First-principles data

| formula | space group | system | theory | remark | result |
|---|---|---|---|---|---|
| amorphous Ga-Zn oxide (Ga:Zn = 2:1) | - | 48 Ga atoms, defect-free, quenched sample 8 | HSE06 on r2SCAN geometries | such values missed their lab check; a learned potential made the glass | mean absolute ⁷¹Ga NQCC (C_Q) over all Ga nuclei 15.6 MHz; ⟨abs(C_Q)⟩ of ⁷¹Ga over the 38 sites with 4 Ga–O bonds each 16.3 MHz; ⟨abs(C_Q)⟩ of ⁷¹Ga over the 10 sites with 5 Ga–O bonds each 12.9 MHz |
| TiN(001)/HfO$_{2}$(010)/TiN(001) heterostructure with HfO$_{2}$ in the monoclinic phase | - | O atom (bonded to 1 Mg at 2.05 Å and 3 Hf at 2.11 to 2.19 Å; bonded to the added Mg; 4.3 Å into the monoclinic HfO2(010) from the electrode's outer plane) at Mg on Hf's site (3.2 Å into the monoclinic HfO2(010) from the electrode's outer plane) in a stack | r2SCAN ΔSCF | atoms' shifts narrowly missed their lab check; one small model of the interface; the stack has a lower, rebuilt form; the oxide's binding energies are probably too high | O 1s BE (vs. E$_{F}$, calibrated to one measured line) 531.34 eV |
| W at the coincidence-lattice interface between Ir(111) and Si-terminated 3C-SiC(111) | - | one solute atom per 0.77 nm², matched at 4:3 surface cells, rotated by 30°, SiC strained by 1.9% and 1.9% | r²SCAN | not checked against measurements; an idealized interface, with no sites tried inside the SiC | segregation energy at the most stable site, relative to a substitutional site in bulk Ir (negative = favorable segregation) -0.06 eV |
| a-In–Ga–Zn–O with cation ratio In:Ga:Zn = 1:4:1 | - | In atom (with a share of the trapped electrons; neighbours O at 2.08, 2.12, 2.18, 2.54 and 2.60 Å; nearest metal Ga at 3.01 Å; 1.94 Å from the defect) at an O vacancy (charge 0; the missing O was bonded to 1 In and 2 Ga; nearest metals Ga at 1.3 Å, In at 1.9 Å, Ga at 2.0 Å, Zn at 3.3 Å and Ga at 3.4 Å) | r²SCAN | such values missed their lab check, which had only other elements; a learned potential made the glass | C_Q(¹¹⁵In) -158 MHz; electric field gradient asymmetry parameter 0.85 |
| adsorbed NH$_{3}$ on Me-amd-precovered (1.9 nm⁻²) Ru(0001) | - | 1.59 nm² cell, Me-amd: N,N'-dimethylacetamidinate | rev-vdW-DF2 | this method missed its lab check on clean surfaces | adsorption energy, with more negative values meaning stronger binding -0.94 eV |
| reaction CH3OH* → CH3* + OH* on Rh(111) precovered with 1.9 (MeCp) per nm² | - | 1.57 nm² cell | optB88-vdW//rev-vdW-DF2 | the same calculation in rev-vdW-DF2 missed its lab check on clean surfaces' barriers; it binds differently on the clean surface; the clean surface's cell may differ in width | ΔE$_{a}$,app (covered − clean), with gas-phase reference states 0.24 eV |
| GeO$_{2}$(110) (rutile, P4_2/mnm, clean surface) | - | etch step SF4(g) → F (on 1 Ge) + SF3 (on 1 O) (SF4 breaking its S-F bond), 1.07 nm² cell | r2SCAN+rVV10 | not checked against measurements; no saddle was found; sensitive to the slab's thickness | activation barrier with respect to the path's initial configuration 0.00 eV |
| zinc-blende ZnSe | F$\bar{4}$3m | Zn vacancy, net spin 0 μB at charge 0 and 1 μB at charge -1, in a metastable form at charge -1 | HSE | - | configuration-coordinate difference ΔQ between the q = 0 and q = -1 equilibrium geometries 11.95 amu^½ Å; largest single-atom relaxation between charge states 0 and -1 0.67 Å |
| Co substituting for Al at the coincidence interface of RuAl(110) with Ta-terminated WC-type TaN(0001) | - | substituting for Al 3.2 Å from the interface plane, one solute atom per 1.51 nm², matched at 6:10 surface cells, rotated by 24.7°, TaN strained by 1.6% and -0.5% | r²SCAN | not checked against measurements; an idealized interface, with no sites tried inside the TaN | segregation energy from substitutional solution in the RuAl bulk (negative when the solute is bound) -0.11 eV |
| (0001) face of 4H-SiC with one hydrogen atom bonded to every surface silicon atom | - | etch step (*C)3Si• + IF5(g) → (*C)3SiF + IF4(g) (the dangling bond taking F from IF5), 0.98 nm² cell | rev-vdW-DF2//r2SCAN+rVV10 | r2SCAN+rVV10 missed its lab check on barriers; no saddle was found; on the hexagonally stacked one of this polytype's two terraces; semilocal DFT tends to lower or remove radicals' barriers | max(E$_{later}$ − E$_{earlier}$) over all pairs of states on the reaction pathway, desorption included 0.33 eV |
| gaseous Ru(CH3CH(CH3)O)F4 | - | - | ωB97M-V//ωB97X-D3(BJ) | - | E(S = 1/2) − E(S = 3/2) 31.8 kJ mol⁻¹ |
| molybdenum (Mo) | Im$\bar{3}$m | substitutional-interstitial Mg-O pair (Mg on the Mo site), 108-site supercell, 1.84 Å apart, sharing 4 host neighbours, O beside 5 Mo | RPBE on rescaled r2SCAN geometries | not checked against measurements; the interaction reaches far, so further shells and periodic images may matter | binding energy of the complex (positive if association is favoured) 1.123 eV |